DFT results

crystal & space group & functional & result \\
\hline
rhombohedral Rb4Pa3PuSe8 & R-3m, rhombohedral & r2SCAN+rVV10 & mean Bader basin volume V_Bader of Rb 28.0 Å³; mean Bader basin volume V_Bader of Pa 22.9 Å³; mean Bader basin volume V_Bader of Pu 22.5 Å³; mean Bader basin volume V_Bader of Se 36.5 Å³ \\
tetragonal BaPdCuGa2 & P4/nmm, tetragonal & r²SCAN & volume-specific absorption cross-section σ_abs/V of a small sphere in H₂O (400–700 nm) 28 μm²/μm³; volume-specific absorption cross-section σ_abs/V of a small sphere in H₂O (700–1350 nm) 3.9 μm²/μm³ \\
orthorhombic La3Sc2Mg3 & Immm, orthorhombic & r²SCAN & zz component of the Sc electric-field-gradient tensor in its principal axis system 1.26 ×10²¹ V/m²; EFG asymmetry (Sc) 0.36; magnitude of CQ(Sc) 6.68 MHz; highest zero-field quadrupole resonance frequency of the Sc nuclei 1.41 MHz \\
orthorhombic La2GeBi & Cmcm, orthorhombic & r2SCAN+rVV10 & La 5d orbital occupancy per atom 2.1; La 4f orbital occupancy per atom 0.1; occupied La 4f band centre relative to EF -1.51 eV; Ge 4s orbital occupancy per atom 1.4; occupied Ge 4s band centre relative to EF -8.07 eV; Ge 4p orbital occupancy per atom 2.8 \\
monoclinic Y3ZnAl3 & C2/m, monoclinic & r²SCAN & mean Bader basin volume V_Bader of Y 18.3 Å³; mean Bader basin volume V_Bader of Zn 25.5 Å³; mean Bader basin volume V_Bader of Al 27.5 Å³ \\
orthorhombic hafnium pentatelluride & Cmcm, orthorhombic & r2SCAN+rVV10 & Fermi-level DOS projected onto Hf 5d orbitals (per eV per Hf atom) 0.012; Fermi-level DOS projected onto Te 5s orbitals (per eV per Te atom) 0.002; Fermi-level DOS projected onto Te 5p orbitals (per eV per Te atom) 0.035 \\
Mn5Rh6Ge & Immm & r²SCAN & magnetization M 0.00 μB/atom \\
BiMo2O7(O3) & P21/m & r2SCAN+rVV10 & spin contribution to the total magnetic moment with SOC 1.00 μB per formula unit \\
monoclinic ordered Ba0.5Sr0.5As & Cm, monoclinic & r2SCAN+rVV10 & real part of the dielectric constant at a wavelength of 633 nm 9.9; absorptive part ε2 of the complex permittivity for 633 nm light 5.5 \\
rhombohedral SrCaTeSe & R3m, rhombohedral & r2SCAN+rVV10 & magnitude of CQ(Ca) 0.249 MHz; highest zero-field quadrupole resonance frequency of the Ca nuclei 0.053 MHz; zz component of the Te electric-field-gradient tensor in its principal axis system 4.00 ×10²¹ V/m²; EFG asymmetry (Te) 0.00; zz component of the Se electric-field-gradient tensor in its principal axis system -2.40 ×10²¹ V/m²; EFG asymmetry (Se) 0.00 \\
orthorhombic FrEuMnSe3 & Cmcm, orthorhombic & HSE06 & calculated energy band gap 0.09 eV \\
SrAgCoF6 & P42nm & HSE06 & maximum absolute local magnetic moment on Co (atomic-sphere integration) 3.19 μB; maximum absolute local magnetic moment on F (atomic-sphere integration) 0.13 μB \\
Li2MnSiS4 & I-4 & r²SCAN & ⟨q_Bader⟩(Li) 0.89 e; ⟨q_Bader⟩(Mn) 1.23 e; ⟨q_Bader⟩(Si) 2.71 e; ⟨q_Bader⟩(S) -1.43 e \\
rhombohedral LaY2Rh9 & R-3m, rhombohedral & r²SCAN & bulk resistivity times mean free path along the axis where the product is largest 14.5 ×10⁻¹⁶ Ω m² \\
orthorhombic Mg5In2Si2 & Cmce, orthorhombic & r²SCAN & unscreened Drude plasma energy 4.40 eV; smallest principal Drude plasma energy ħω_p 2.83 eV; lowest plasmon frequency 12.77 eV; negative of the ratio of the real to the imaginary part of the permittivity at 633 nm 0.41; solar-weighted absorptance of an optically thick sample 31 %; daylight transmittance of a 10 nm film 16 % \\
CaY2Si2S8 & Cc & r²SCAN & hole mass 3° off [10−1] 3.5 m₀; mh* (∥ b) 9.0 m₀; mh at 20° to the (001) plane normal 10 m₀ \\
monoclinic Ag4AuZn10 & C2/m, monoclinic & r²SCAN & interband imaginary permittivity ε″ at 3 eV 10; interband imaginary permittivity ε″ at 5 eV 3.1 \\
CdPaTaO6 & P-31c & HSE06 & calculated energy band gap 4.78 eV \\
Pt5Sb2 & Cmcm & r²SCAN & Pt 5d orbital occupancy per atom 9.0; occupied Pt 5d band centre relative to EF -3.46 eV; Sb 5s orbital occupancy per atom 1.7; occupied Sb 5s band centre relative to EF -10.23 eV; Sb 5p orbital occupancy per atom 3.1; occupied Sb 5p band centre relative to EF -4.79 eV \\
cubic Y3ScO6 & Ia-3, cubic & r²SCAN & ⟨q_Bader⟩(Y) 2.20 e; ⟨q_Bader⟩(Sc) 2.11 e; ⟨q_Bader⟩(O) -1.45 e \\
trigonal KCaInCl6 & P-31c, trigonal & r2SCAN+rVV10 shifted to the HSE06 gap & RI at 589 nm (polarization ⊥ c) 1.69; index of refraction for c-polarized light (589 nm) 1.68 \\
monoclinic Ta(NH3)3F5 & P2_1/c, monoclinic & r2SCAN+SOC & SOC-induced valence-band spin splitting 0.00 meV; valence-band spin-splitting coefficient α 0.00 eV Å; spin-splitting energy ΔE (CB) 0.00 meV; conduction-band spin-splitting constant α 0.00 eV Å \\
orthorhombic Sc6Ru5Pt & Cmmm, orthorhombic & r²SCAN & Sc 3d orbital occupancy per atom 1.8; occupied Sc 3d band centre relative to EF -1.91 eV; Ru 4d orbital occupancy per atom 7.6; occupied Ru 4d band centre relative to EF -1.68 eV; Pt 5d orbital occupancy per atom 8.9; occupied Pt 5d band centre relative to EF -3.76 eV \\
tetragonal CuMnTaO6 & P4_2nm, tetragonal & r2SCAN+U & hole effective mass in the ab plane 1.8 m₀; hole effective mass along the c axis 2.0 m₀ \\
tetragonal LaFeRuGe2 & I-4m2, tetragonal & r²SCAN & La 5d orbital occupancy per atom 2.2; occupied La 5d band centre relative to EF -2.76 eV; La 4f orbital occupancy per atom 0.2; occupied La 4f band centre relative to EF -2.01 eV; Fe 3d orbital occupancy per atom 6.6; occupied Fe 3d band centre relative to EF -3.06 eV \\
monoclinic Tb2Al3Si2 & C2/m, monoclinic & r²SCAN & ⟨q_Bader⟩(Tb) 1.33 e; ⟨q_Bader⟩(Al) 0.31 e; ⟨q_Bader⟩(Si) -1.79 e \\
hexagonal Ti4GaC2Sb & P-6m2, hexagonal & r²SCAN & intensity reflection coefficient at 450 nm 39 %; intensity reflection coefficient at 550 nm 49 %; intensity reflection coefficient at 633 nm 56 %; intensity reflection coefficient at 650 nm 56 % \\
orthorhombic Sr2NiHfS5 & Cmc2_1, orthorhombic & r²SCAN & compression modulus 52 GPa \\
monoclinic AgSbOSe & P2_1, monoclinic & r²SCAN & mean Bader basin volume V_Bader of Ag 20.6 Å³; mean Bader basin volume V_Bader of Sb 24.0 Å³; mean Bader basin volume V_Bader of O 15.8 Å³; mean Bader basin volume V_Bader of Se 29.5 Å³ \\
rhombohedral CaReBr6 & R-3, rhombohedral & r2SCAN+rVV10 & Re 5d orbital occupancy per atom 5.1; barycentre of the filled part of the Re 5d band referenced to the valence band edge Ev -2.91 eV; Br 4p orbital occupancy per atom 5.4; barycentre of the filled part of the Br 4p band referenced to the valence band edge Ev -2.38 eV \\
trigonal NiAuSb2 & P-3m1, trigonal & r²SCAN & compression modulus 103 GPa \\
orthorhombic Fr2NiP2 & Cmcm, orthorhombic & HSE06 & calculated energy band gap 1.51 eV \\